Calculated properties

Calculations on near-interfacial V_O in an amorphous Al2O3/SiO2 bilayer, both layers amorphous (layer: amorphous Al2O3, distance from interface 2: 3.2 Å, bonded atoms: 3 Al) with TASK (remark: one site in one model; a metastable level in HSE06; not converged with the cell's size; an unsure charge correction; a lower structure may be missing; the same calculation in HSE06 missed its lab check) yield a transition level above valence band of amorphous Al2O3 (+2/+1) of 3.69 eV.